{"formula": "Fe4O4(AsO4)3", "sg": "P-43m", "xc": "r²SCAN+U", "3d-projected electron count per Fe site in the occupied bands": 5.6, "occupied Fe 3d band center relative to the valence band maximum [eV]": -5.64, "4s-projected electron count per As site in the occupied bands": 0.5, "occupied As 4s band center relative to the valence band maximum [eV]": -8.90, "4p-projected electron count per As site in the occupied bands": 1.1, "occupied As 4p band center relative to the valence band maximum [eV]": -4.80}
{"formula": "La2CoRh4P3", "sg": "P-4m2", "xc": "DFT (r2SCAN)", "PDOS(E_F) of lanthanum 5d orbitals per eV per atom of La": 0.47, "PDOS(E_F) of lanthanum 4f orbitals per eV per atom of La": 0.077, "PDOS(E_F) of cobalt 3d orbitals per eV per atom of Co": 0.71, "PDOS(E_F) of rhodium 4d orbitals per eV per atom of Rh": 0.68, "PDOS(E_F) of phosphorus 3p orbitals per eV per atom of P": 0.28}
{"formula": "Li2FeRh3O8", "sg": "R-3m", "xc": "r²SCAN+U", "magnetic moment [Bohr magnetons per atom]": 0.50}
{"formula": "Rb2LaPuSe4", "sg": "P2/m", "xc": "r²SCAN+rVV10", "atomic volume [Å3/atom]": 32.7}
{"formula": "HgCdS2", "sg": "P21/m", "xc": "r²SCAN+rVV10", "hole effective mass along b [m_e]": 0.17, "effective hole mass along a direction tilted 6° from the normal to the b–c plane [m_e]": 0.79, "hole band mass in a direction inclined at 6° to [001] [m_e]": 9.9}
{"formula": "Mg3Pd2Ga9", "sg": "Immm", "xc": "DFT (r2SCAN)", "product of resistivity and electron mean free path along the least favourable axis [×10⁻¹⁶ Ω m²]": 21.2}
{"formula": "TlBaScF6", "sg": "P312", "xc": "DFT (r2SCAN)", "ΔE_f [eV/atom]": -3.66}
{"formula": "Sc3Zr", "sg": "P21/m", "xc": "DFT (r2SCAN)", "remark": "metallic, and in good metals electrons carry most of the heat", "B/G": 1.65, "speed of longitudinal sound waves [km s⁻¹]": 5.50, "shear-wave speed c_s [km s⁻¹]": 3.19, "average elastic wave velocity v_m [km s⁻¹]": 3.54, "T_Debye [K]": 363, "minimum lattice thermal conductivity [W/m-K]": 0.78}